First-principles data

1. wurtzite ZnO, zinc-site chromium, charge +1, spin 3/2, about Cs symmetry: r²SCAN on HSE06 geometries N↑ − N↓ summed over all Cr atoms 2.73 electrons, N↑ − N↓ summed over all O atoms 0.21 electrons, N↑ − N↓ summed over all Zn atoms 0.07 electrons